Calculated properties

We ran r2SCAN molecular dynamics on the recoil ejection of Cu from the surface of bare Cu(100) (kick along the outward normal to the Cu atom, which has 8 Cu-Cu bonds to the surface and is outermost, 1.01 nm² cell at 0 K, one trajectory after a recoil of 5.133 eV) (remark: may be off, as the trajectory didn't conserve energy well) and found that its rise of the Cu (at 14.52 fs) is 0.56 Å, its rise of the Cu (at 26.84 fs) is 1.01 Å, its rise of the Cu (at 43.21 fs) is 1.54 Å, its rise of the Cu (at 61.96 fs) is 2.08 Å, its rise of the Cu (at 80.26 fs) is 2.52 Å and its rise of the Cu (at 106.56 fs) is 3.05 Å. We ran r2SCAN+rVV10 on ferroelectric orthorhombic (Pca2_1) HfO2(001) sandwiched between IrAl(110) electrodes under short-circuit conditions (sharp-interface monodomain model, 8 cation planes, IrAl (CsCl prototype) strained to the film's in-plane cell, cubic fluorite reference for P) (remark: not checked against measurements) and found that its out-of-plane zero-field polarization of the structure in the film's middle (counted from cubic fluorite) is 56.4 μC/cm², its out-of-plane strain in the film's middle (relative to the bulk at the same in-plane lattice) is -0.2 % and its mean out-of-plane polar cation-anion offset in the bulk is 0.29 Å. We ran rev-vdW-DF2 on PtF5/Pt(111) and found that its zero-point energy change on adsorption is 0.01 eV, its net Bader charge on the adsorbate is -1.00 e, its work function change on adsorption (one adsorbate per 1.29 nm²) is 1.44 eV and its highest harmonic wavenumber of the adsorbate is 554 cm-1. We ran rev-vdW-DF2 on the reaction Ru(C6H6)(chd)* → Ru(cyclo[CH2CHCHCHCHCH])(C6H6)* + H* on Ru(0001) precovered with 1.3 chd per nm² (1.59 nm² cell, chd: 1,3-cyclohexadiene) (remark: the search may have missed a lower arrangement of the layer) and found that its C-H distance in the transition state (breaking bond) is 1.57 Å, its magnitude of the transition state's imaginary frequency (rigid slab) is 877 cm-1, its net Bader charge on the adsorbate in the transition state is -0.15 e and its zero-point correction to the forward barrier is -0.13 eV. We ran DFT (r2SCAN) on an O atom (bonded to 2 In and 1 Ga; 3.00 Å from the defect) at interstitial H (charge -1; as a hydroxyl; nearest metals Zn at 2.6 Å, Ga at 2.6 Å, Ga at 2.7 Å, In at 3.3 Å and In at 3.3 Å) in amorphous In-Ga-Zn oxide (In:Ga:Zn = 1:3:2) (remark: not checked against measurements; a learned potential made the glass; metals trap two of the electrons, and in HSE06 such forms are almost never as stable as charge +1; without the cell's charged background, about 0.2 eV higher per unit of positive charge; with the core hole its sign may differ) and found that its initial-state O 1s binding-energy shift (relative to its element's mean in the defect-free film) is -0.16 eV and its initial-state O 1s binding-energy shift (relative to the same atom without the defect) is -0.21 eV. When the etch step Br2(g) → Br (on 1 Hf) + Br (on 2 Hf and 1 O) (Br2 breaking its Br-Br bond) on clean a-HfO2 (A = 1.19 nm² per surface cell) is calculated with r2SCAN+rVV10 (remark: one patch of a glass that a learned potential made), the zero-point correction to the activation barrier (from the start of the path) is 0.00 eV, the zero-point correction to the transition-state energy (relative to the separated reactants) is 0.01 eV and the zero-point correction to the reaction energy (from the separated reactants to the product) is 0.02 eV. When monoclinic Hf0.5Zr0.5O2, space group P21/c, with Ge substituted on 6.25% of the cation sublattice (ε_xx = ε_yy = -2% referred to the polar phase's (111) plane, this phase's own lowest-energy orientation, one SQS realization, Hf15Zr15Ge2O64) is calculated with DFT (PBEsol) (remark: not checked against measurements; the monoclinic phase is strongly distorted), the shortest edge of the pseudocubic cell is 5.030 Å, the middle edge of the pseudocubic cell is 5.134 Å and the longest edge of the pseudocubic cell is 5.344 Å. We ran DFT (r2SCAN) on Er-doped tetragonal (P42/nmc) Hf0.5Zr0.5O2 with Er on 6.25% of cation sites and compensating vacancies on 1.56% of O sites (ε_xx = ε_yy = -2% referred to the polar phase's (111) plane, this phase's own lowest-energy orientation, one SQS realization, Hf15Zr15Er2O63) (remark: not checked against measurements; the tetragonal cell is distorted, and is tetragonal only on average) and found that its mean optical permittivity is 4.80.